First-principles data

GaSb$_{3}$Se$_{3}$Te$_{3}$ (Pm, no. 6)
functional: HSE06
remark: doubtful: so small a gap may close between the k-points
calculated energy gap: 0.08 eV

CsLiHgTe$_{2}$ (I-4m2, no. 119)
functional: LDA
ΔH$_{f}$: -0.82 eV per atom

InGaAl4P2Bi4 (Cm)
functional: r2SCAN
mass density: 5.753 g/cm^3
mean NN distance: 2.515 angstrom
lattice parameter along the a axis: 7.497 angstrom
cell length b: 12.95 angstrom
lattice constant c: 7.494 angstrom
β (conventional cell): 109.2 degrees

VRuTaO$_{6}$ (P4$_{2}$nm, no. 102)
functional: r2SCAN
remark: doubtful
ΔH$_{f}$: -2.34 eV per atom

KRbSnCl6 (P3m1)
functional: SOGGA
maximum zone-centre vibrational frequency of the computational cell: 301.8 cm-1

ZrTaRu2 (P4/mmm)
functional: HSE06
lowest q = 0 optical phonon frequency ν$_{opt}$ (minus sign if imaginary): 106.5 cm-1

Si$_{3}$Ge$_{2}$Sn (I-4m2, no. 119), -2.4% strain applied along the [001] axis
functional: GFN1-xTB (tight binding)
lowest q = 0 optical phonon frequency ν$_{opt}$ (minus sign if imaginary): 48.37 cm-1

CsRbCaCl$_{4}$ (I4mm, no. 107)
functional: PBEsol
remark: without LO-TO splitting
top zone-centre optical mode: 289 cm-1

ScTiP2 (R-3m)
functional: MACE-MPA-0 (machine-learned potential)
ΔH$_{f}$: -1.32 eV per atom

LiTe$_{2}$S (Cm, no. 8)
functional: HISS
cell volume per atom: 26.4 Å3/atom

TiTe3 (P4/mmm)
functional: LDA
net magnetic moment μ: 0.47 Bohr magnetons per atom

SrCu$_{2}$O$_{4}$ (Pmna, no. 53)
functional: DD-r²SCANH
calculated energy gap: 2.56 eV

Zr$_{2}$InN (R-3m, no. 166)
functional: HSE03
DOS within ~0.2 eV of E$_{F}$: 0.397 states/eV per atom
average electron speed at the Fermi level: 4.248 10⁵ m/s

Mg$_{6}$Ti$_{2}$NbPb$_{3}$ (C2/m, no. 12)
functional: r2SCAN
mass density: 6.462 g/cm^3
mean NN distance: 3.027 angstrom
lattice parameter along the a axis: 10.72 angstrom
cell length b: 6.079 angstrom
lattice constant c: 7.538 angstrom
β (conventional cell): 91.42 degrees

La$_{2}$AgSi (Pmmm, no. 47)
functional: HSE06
lowest q = 0 optical phonon frequency ν$_{opt}$ (minus sign if imaginary): 51.46 cm-1

α-platinum dioxide (P6$_{3}$mc, no. 186), (0001)-plane biaxial strain: +1%
functional: HSE06+D3(BJ)
calculated smallest direct gap: 3.565 eV